First-principles data

| Compound | Symmetry | Case | Functional | Result |
|---|---|---|---|---|
| Zn-doped GaSb (10^20.21 cm⁻³) grown at 700 °C with an anion share of 0.61 | - | - | HSE (33% exact exchange) with PBEsol spin-orbit shift | acceptor ionization energy 0.0106 eV |
| Y2Rh2Al(11-1) surface | C2/c | - | RPBE | non-dissociative N2 adsorption energy with the RPBE functional -0.82 eV |
| Rh3PbB | Pm-3m | compare: mixture | DFT-PBE | equilibrium volume V0 (GGA-PBE) 14.72 Å³ per atom; GGA-PBE formation energy E_form -0.188 eV atom⁻¹ |
| Si: silicon with 2 O and 1 S added, and 1 Si removed, in charge state +2, structure eaeafd | - | - | DFT-r2SCAN | E − E_start -1.60 eV |
| LiAc2Rh3 | R-3m | - | DFT-r2SCAN | formation enthalpy -0.47 eV atom⁻¹ |
| Ca2H3Br | P-3m1 | face: (0 0 1) | a learned potential, on slabs that it relaxed and DFT didn't | Wulff-averaged surface energy from slabs optimized by a machine learning interatomic potential without DFT relaxation 0.52 J m⁻²; relative area of the predominant {hkl} family on the equilibrium crystal shape (ECS), from MLIP-optimized slabs without DFT reoptimization 52 %; flatness of the Wulff construction from slabs optimized with a machine-learned interatomic potential and not with DFT 1; elongation of the equilibrium crystal shape from slabs relaxed with a machine-learned potential rather than DFT 1.08; sphericity of the equilibrium crystal shape from slabs relaxed with a machine-learning potential rather than DFT 0.92; A({001})/A_total in the Wulff construction (slabs relaxed by MLIP only, not DFT) 11 % |
| Ir3Pt/Ir(111) surface | - | - | VASP (RPBE) | lowest exchange energy Eex with the second layer 0.42 eV; upward shift of OH from the scaling line 0.11 eV; oxygen reduction overvoltage 0.988 V; dissolution potential U_diss 1.16 V |
| Lu2Ta15Rh3 | P4/mmm | (001) surface | DFT-r2SCAN | specific surface energy 1.85 J m⁻² |